Within DD-RSH-CAM, a Pt_In center in In3AlAs4 (P-43m) (an ordered alloy) (remark: spin-orbit coupling matters here, and is left out; less sure for a partly filled d or f shell) is found to have a donor level (+1/0) above E_v of 0.24 eV, a donor ionization energy (+1/0) of 0.92 eV, an acceptor ionization energy (0/-1) of 0.65 eV and an acceptor level (0/-1) below E_c of 0.50 eV.

the elementary step CH3CH(CH3)OH* → CH3CH(CH2)OH* + H* on CO-covered Ir(111) with 7.8 preadsorbed CO per nm² (1.03 nm² cell) was studied in rev-vdW-DF2 (remark: this method missed its lab check on clean surfaces' barriers; the layer rearranges into a higher form than its reference, and a lower one may exist), where its energy barrier for the surface reaction from the adsorbed initial state equals 1.03 eV, its apparent activation energy relative to the gas-phase reactant equals 0.52 eV and its transition-state destabilization relative to the clean surface, both energies referenced to the gas (positive = less stable) equals 0.72 eV.

Within rev-vdW-DF2//r²SCAN+rVV10, the etch step (*O)2SiCl2 + HCl(g) + H2O(g) → (*O)SiCl3 + *OH + H2O(g) (HCl breaking the Si-O back bond, with H2O as the proton's relay; once the site has reacted with 1 HCl) on α-cristobalite SiO2(101) with 4.9 Cl per nm² (1.63 nm² cell) (remark: not checked against measurements) is found to have a co-adsorption energy of the two reactant molecules (negative if bound) of -0.59 eV, a reaction energy from separated reactants to separated products of 0.80 eV, a ΔE on going from isolated reactants to isolated products at the preferred site among those tested of -0.03 eV and an E(adsorbed products) − E(separated reactants) of 0.26 eV.

An O atom (of a hydroxyl; neighbours Ga at 1.93 Å (which has 4 O), Zn at 2.00 Å (4 O), Ga at 2.29 Å (5 O); H at 0.968 Å; 0.97 Å from the defect) at interstitial H (charge +1; as a hydroxyl; nearest metals Ga at 2.5 Å, Zn at 2.5 Å, Ga at 2.7 Å, Ga at 3.4 Å and In at 3.4 Å) in amorphous InGaZnO4 (cooled at 270 K/ps) was studied in r²SCAN with half a core hole (remark: such values missed their lab check; a learned potential made the glass), where its E_onset(with defect) − E_onset(without defect) for the same atom's O K-edge absorption equals 1.99 eV and its defect-induced shift of the same atom's O K-edge absorption centroid equals 1.01 eV.

a slab model of the orthorhombic Pca21 ZrO2 (011) surface (free-standing, 8 cation layers) (polar axis c, at -1.5% biaxial strain, bare) was studied in r²SCAN+rVV10 (remark: not checked against measurements; it may have no barrier to the lower form; only metastable), where its average cation Bader charge in cation layer 7 (counted from the positive polar surface) equals 2.66 e and its average cation Bader charge in cation layer 8 (counted from the positive polar surface) equals 2.62 e.

the TiN/Al0.86B0.14N/TiN stack in short circuit ((0001)-oriented wurtzite film, Ti-terminated (111) electrodes) (8 cation planes thick, ordered alloy with zigzag chains of the rarer cation, rock-salt TiN strained to fit the film, single domain) was studied in PBEsol on r²SCAN+rVV10 geometries (remark: the same calculation in HSE06 missed its lab check; an interface reacted), where its n-type Schottky barrier with polarisation pointing away from the interface equals 1.53 eV, its Φ_n (P pointing toward the interface) equals 1.93 eV, its hole injection barrier at the electrode from which the polarization points away equals 2.91 eV and its hole barrier Φ_h at the interface with positive bound polarization charge equals 2.51 eV.

The band of the wag of NH2 bonded to Hf and Si (the higher in wavenumber of 2 such; one mode per cell) at the reacting site after the step N-H* + N-Hf(NH2)3* → (N)2Hf(NH2)2* + NH3 (earlier: HfCl4 binds at N-H and loses Cl as HCl, then NH3 replaces the grafted group's Cl with NH2, releasing HCl (three times)) on β-Si3N4(0001) with 6.0 NH2 and 6.0 NH per nm² (1.5 nm² cell) was studied in r²SCAN+rVV10 (remark: such values missed their lab check in r2SCAN+rVV10; the product may have lower forms), where its harmonic wavenumber equals 858 1/cm.

Within DFT-r2SCAN, a Si_In center in zinc-blende InP (F-43m) (charge +1, Td symmetry, local vibrational mode: the 2nd highest of 2 found about its light atoms, 3-fold degenerate, in a phonon gap) (remark: further local modes may be missing) is found to have a KE(defect Si)/KE(mode) of 0.27, a largest single-atom fractional contribution to the mode kinetic energy among the 4 P neighbors 2.31 Å away from the Si of the defect of 0.11, a mode KE fraction on one P at 2.31 Å from defect Si (2nd highest of 4 values) of 0.11, a 3rd largest fractional contribution to the mode kinetic energy among the 4 P neighbors 2.31 Å away from the Si of the defect of 0.11, a 4th highest kinetic energy distribution (KED) fraction among the 4 phosphorus atoms 2.31 Å from the defect's silicon of 0.10 and a kinetic energy distribution (KED) fraction for one indium atom in the vicinity of the defect of 0.02.

Within PBEsol on HSE06 geometries, a Si dangling bond (backed by three N) with Al in place of the Si (charge +2; 1.4 Å into the amorphous Si3N4 from the interface; nearest its centre are Al at 0.0 Å, N at 1.8 Å and N at 1.9 Å) in a stack of Si3N4 capped with SiO2 (remark: atoms' shifts narrowly missed their lab check; one small model of the interface; atoms move off their sites) is found to have a defect-induced initial-state O 1s core-level shift for one atom 3.4 Å from the defect center of 1.10 eV and a defect-induced initial-state Si 2p core-level shift for one atom 3.5 Å from the defect center of 1.65 eV.

a regular Zn atom (as a self-trapping site) near the interface of amorphous HfO2 on amorphous InGaZn4O7 (4.4 Å into the amorphous InGaZn4O7 from interface 2, at a site bonded to 4 O) was studied in DFT-r2SCAN (remark: one site in one model; shallow levels aren't counted), where its thermodynamically stable charge state for all Fermi levels in the gap of amorphous InGaZn4O7 equals 0.00 e.

An ordered monolayer of the amine C4H11N (R-NH2 → RNH2*, R = butyl) on theta-TaN(0001) terminated by Ta (4.48 molecules per nm², 1 per cell) was studied in rev-vdW-DF2 (remark: not checked against measurements), where its work function of the bare surface equals 5.30 eV.

Within transition-state theory on PBE0-D3(BJ) on r²SCAN+rVV10 geometries, one Cl2 molecule in GeS2 in the amorphous state (remark: not checked against measurements; a learned potential made the glass; for the intact gas, which may also react with the glass; uncertain by an order of magnitude or more; a real film may be far more permeable; in some cells the gas reacts beyond the saddle, or the barrier is only a lower bound for its path, or one of the path's saddles is unconfirmed, so the barrier may be too low) is found to have a base-10 logarithm of the dilute-gas permeability P in mol/(m s Pa) at 200 °C, median across 5 cells of -21.8 and a base-10 logarithm of the dilute-gas permeability P in mol/(m s Pa) at 400 °C, median across 5 cells of -20.0.